First-principles data

At the transition-state theory on r2SCAN+rVV10 level, the reaction O-H* + Mo(MeCp)(CO)2(NO) → O-Mo(CO)2(NO)* + MeCpH (Mo(MeCp)(CO)2(NO) = dicarbonyl(methylcyclopentadienyl)(nitrosyl)molybdenum) at a full inhibitor layer of bis(dimethylamino)dimethylsilane (bound by SiMe2(NMe2)2 + H* → SiC4H12N* + C2H7N; 1.8 per nm²) on amorphous Al2O3 with 7.2 OH per nm² (1.11 nm² cell, gas at 10 Pa) (remark: not checked against measurements; an unconfirmed saddle; one patch of a glass that a learned potential made; the slab has a lower form; with estimated vibrations) shows a log10 of the net rate per site in s⁻¹ at 150 °C, for this reaction in the absence of competing ones of -21.2, a log10 of the net rate per site in s⁻¹ at 250 °C, for this reaction in the absence of competing ones of -17.6 and a log10 of the net rate per site in s⁻¹ at 350 °C, for this reaction in the absence of competing ones of -15.1.
According to scalar-relativistic MP2, a free pair of neutral krypton and lanthanum atoms (lowest electronic state found, spin-unrestricted) (remark: unlike r2SCAN's) has a net number of unpaired spins at a separation of 1.2 Å of 1, a net number of unpaired spins at a separation of 1.6 Å of 1, a net number of unpaired spins at a separation of 3 Å of 1, a net number of unpaired spins at a separation of 3.25 Å of 1 and a net number of unpaired spins at a separation of 3.5 Å of 1.
According to r2SCAN on HSE06 geometries, Y(Si) in beta-silicon nitride (charge 0, spin 1/2, about Cs symmetry, nucleus: Si with 4 N at 1.65 to 1.78 Å, 3.72 Å from the atom with the most spin, mean of 2 alike) (remark: the isotropic part lacks core polarization) has a ²⁹Si a_iso of 4.24 MHz and an axial spin-dipolar term b of the ²⁹Si A-tensor (A∥ = a_iso + 2b) of -0.17 MHz.
At the scalar-relativistic CCSD(T) level, a free pair of neutral manganese and cobalt atoms (lowest electronic state found, relative to the separate atoms) (remark: not checked against measurements) shows an interaction energy at a separation of 1.2 Å of 20.57 eV, an interaction energy at a separation of 1.3 Å of 12.65 eV and an interaction energy at a separation of 2 Å of 0.659 eV.
At the PW6B95-D3(BJ)//ωB97X-D3(BJ) level, the gas-phase ligand exchange WH2Cp2 + AlH3 → WH3Cp + AlH2Cp (remark: not checked against measurements; strong spin-orbit coupling is left out) shows a TS enthalpy at 298 K vs. separated reactants (triplet path, step 1 of 2) of 86.4 kJ/mol.
At the CCSD(T)//PBE0-D3(BJ) level, the gas-phase reaction XeF2 → XeF + F (remark: not checked against measurements) shows a bond dissociation energy at 298 K (as an enthalpy) of 239.3 kJ/mol.
At the scalar-relativistic ωB97M-V level, an isolated pair of neutral Ni and W atoms (lowest electronic state found, head-on collision, by centre-of-mass energy) (remark: not checked against measurements) shows a r_min at 300 eV of 0.851 Å, a r_min at 1000 eV of 0.645 Å and a r_min at 3000 eV of 0.4712 Å.
According to LAK, BaZn2Sn2 in P4/nmm, tetragonal (r2SCAN structure) has a ρ₀λ product along a (constant mean free path approximation) of 17.9 ×10⁻¹⁶ Ω m², a ρ₀λ product along c (constant mean free path approximation) of 104 ×10⁻¹⁶ Ω m² and a resistivity scaling figure of merit ρλ (constant-λ approximation, from orientation-averaged σ) of 24.7 ×10⁻¹⁶ Ω m².
According to transition-state theory on r2SCAN+rVV10, the reaction EtOH → OEt* + H* (by O-H scission, opening one of the surface's Si-O bonds; EtOH = ethanol) on methyl-terminated amorphous SiO2 with residual OH (2.8 Si-CH3 and 1.4 OH per nm²), a model of SiOCH (1.45 nm² cell, gas at 10 Pa) (remark: this method missed its lab check on sticking probabilities; one patch of a glass that a learned potential made; the slab may have a lower form) has an Arrhenius activation energy at 250 °C, relative to the adsorbed state of 0.80 eV, a log10(A / s⁻¹) for the reaction from the adsorbed state at 250 °C of 11.6, a common logarithm of the forward reaction rate coefficient (per second, from the adsorbed state) at 250 °C of 3.9, a log10 kr (reverse reaction, kr in s⁻¹) at 250 °C of 3.9 and a lg(rf / s⁻¹) per site, reverse reaction excluded, T = 250 °C of -1.7.
According to HSE06 (relaxed in HSE06), N on O's site in amorphous In-Ga-Zn oxide (In:Ga:Zn = 2:1:2) (at an O site originally bonded to Zn at 1.97 Å, In at 2.04 Å, In at 2.09 Å, Fermi level at the conduction band minimum, against ½N2 and ½O2) (remark: a learned potential made the glass; not checked against measurements, and a related check on crystals missed; one site in one model) has an E_form, charge state +1 of 5.39 eV, an E_form, charge state 0 of 4.60 eV and an E_form, charge state -1 of 4.49 eV.
According to LAK on r2SCAN geometries, an O atom (bonded to 1 In, 2 Ga and 1 Zn; 3.06 Å from the defect) at interstitial H (charge -1; as a hydroxyl; nearest metals Zn at 2.3 Å, Zn at 2.4 Å, Ga at 2.7 Å, Zn at 2.7 Å and Ga at 2.7 Å) in a-InGaZnO (In:Ga:Zn = 2:2:1) (remark: such values missed their lab check; a learned potential made the glass; the structure isn't a minimum in HSE06; metals trap two of the electrons, and in HSE06 such forms are almost never as stable as charge +1) has a ¹⁷O NMR quadrupolar coupling parameter C_Q of 2.64 MHz.
According to optB88-vdW//rev-vdW-DF2, Si2Cl6/CoSi2(111) (Si-terminated) (remark: the same calculation in rev-vdW-DF2 missed its lab check on binding energies) has a ΔG of adsorption at 200 °C and a pressure of 10 Pa, harmonic adsorbate model of 0.67 eV, a ΔG of adsorption at 300 °C and a pressure of 10 Pa, harmonic adsorbate model of 0.93 eV and a ΔG of adsorption at 400 °C and a pressure of 10 Pa, harmonic adsorbate model of 1.18 eV.
According to ωB97M-V//ωB97X-D3(BJ), the gas-phase dissociative ionization e⁻ + Mn(MeCp)(CO)2 → Mn(CO)2⁺ + MeCp + 2 e⁻ (remark: not checked against measurements; a ground state's spin is unsure) has a thermochemical onset at 0 K of 9.86 eV.
At the r2SCAN+rVV10//rev-vdW-DF2 level, the elementary step C2H5* + O* → CH3CH* + OH* on Pt(111) (remark: not checked against measurements) shows a reaction energy with each species adsorbed separately of 0.02 eV.
At the ωB97X-D3(BJ) level, gaseous SiCl(OMe)2⁻ (singlet, anion of: chlorodimethoxosilicon) shows a zero-point energy correction of 2.338 eV.
At the HSE06 (partly with r2SCAN force constants) + T-matrix and Boltzmann transport level, Zr(C) in β-silicon carbide (neutral, Zr relaxed off the site, like an interstitial beside a vacancy, 1e20 defects/cm³) (remark: the same calculation in r2SCAN missed its lab check; may not be converged in the phonon mesh; from a small supercell, whose images affect the defect strongly) shows a phonon thermal conductivity kph at 300 K for a Casimir length of 20 nm of 25.6 W/(m·K), a phonon thermal conductivity kph at 300 K for a Casimir length of 100 nm of 47.1 W/(m·K) and a phonon thermal conductivity kph at 300 K for a Casimir length of 1000 nm of 67.4 W/(m·K).
According to ωB97M-V//ωB97X-D3(BJ), the gas-phase Br-loss channel [WClBr4]⁺ → [WClBr3]⁺ + Br (remark: not checked against measurements; far from the other functionals) has a dissociation energy (T = 0 K) of 1.31 eV.
At the PBE0-D3(BJ)/SMD//B3LYP-D4 level, the reaction Ge(GeH3)F2-GeH3 + OH⁻ (Ge-Ge cleavage, aqueous, Ge cluster model) (3 further explicit waters, etchant at 1 mol/L, associative path) (remark: this method missed its lab check) shows a reactant-complex free energy at 25 °C, referenced to the free reactants of 38.1 kJ/mol, a ΔG for forming the first intermediate, an adduct, from the separate reactants at 25 °C of -33.1 kJ/mol, a free energy of intermediate 2, with the bond cleaved and a new group on the centre, relative to the isolated reactants at 25 °C of 57.1 kJ/mol, a ΔG(separated reactants → H-transfer TS3) at 25 °C of 63.4 kJ/mol and a Gibbs energy ΔG of the post-reactive complex relative to the reactants at infinite separation (25 °C) of -34.5 kJ/mol.
At the ωB97X-D3(BJ) level, gaseous SiHF3⁻ (doublet, anion of: trifluorosilane) (remark: the ion is at best metastable) shows a q_Hirshfeld(Si) of 0.09 e, a q_Hirshfeld(H) of -0.14 e, a least positive Hirshfeld partial charge among the fluorine atoms of -0.33 e, a maximum F partial atomic charge (Hirshfeld) of -0.29 e, a Si Hirshfeld spin population of 0.72 and a H Hirshfeld spin population of 0.05.
According to ωB97M-V/C-PCM//B3LYP-D4, the rupture of the Si–N bond of Si(NH2)3-N(SiH3)2 (a molecular model of silicon nitride) by the OH⁻ anion together with the N(CH3)4⁺ cation in water (3 further explicit waters, etchant at 1 mol/L, its parts already together, associative path) (remark: this method missed its lab check) has a reactant-complex free energy at 25 °C, referenced to the free reactants of 28.9 kJ/mol, a ΔG of TS1 for Si-O bond formation at 25 °C with respect to the separate reactants of 54.1 kJ/mol, a Gibbs energy of the addition intermediate at 25 °C measured from the isolated reactants of 31.3 kJ/mol, a G(TS2) − G(separated reactants) for Si–N bond breaking with H transfer at 25 °C of 56.1 kJ/mol and a Gibbs energy ΔG of the post-reactive complex relative to the reactants at infinite separation (25 °C) of -28.9 kJ/mol.
At the r2SCAN+rVV10 level, HfO2:Ce (6.25 cat%) in the monoclinic P21/c phase (clamped to the polar phase's (001) plane at +3% biaxial strain, in its own lowest orientation, one quasi-random Hf30Ce2O64 cell) (remark: not checked against measurements) shows a pseudocubic short-axis length of 5.101 Å, an intermediate pseudocubic lattice parameter of 5.197 Å and a longest pseudocubic lattice parameter of 5.409 Å.
According to transition-state theory on HSE06-D3(BJ)//r2SCAN+rVV10, MoCl5 adsorbed on a full inhibitor layer of acetylacetone (enol) (bound by Hacac + OH* → C5H7O2* + H2O; 3.0 per nm²) on hydroxylated m-ZrO2(-111), bridging OH coverage 4.5 nm⁻² (1.33 nm² cell, gas at 10 Pa) (remark: not checked against measurements; the adsorbed precursor is ionized, so this holds only at about one per cell; with estimated vibrations) has a lg θeq for molecular adsorption at 400 °C, with no reactions considered of -8.4.
At the ωB97X-D3(BJ) level, gaseous MeCpH (name: 1-methylcyclopentadiene) shows a zero-point energy correction of 3.308 eV.
At the collision-limit rate theory on PW6B95-D3(BJ)//ωB97X-D3(BJ) level, the gas-phase ligand-exchange reaction ScCl3 + SiH(CH3)3 → ScHCl2 + SiCl(CH3)3 (remark: not checked against measurements; no saddle was found, and the real rate may be far lower) shows an upper bound on log10 k_HPL at 100 °C (k in cm³/molecule/s) of -24.1, an upper bound on log10 k_HPL at 200 °C (k in cm³/molecule/s) of -20.8, an upper bound on log10 k_HPL at 300 °C (k in cm³/molecule/s) of -18.6 and an upper bound on log10 k_HPL at 400 °C (k in cm³/molecule/s) of -17.1.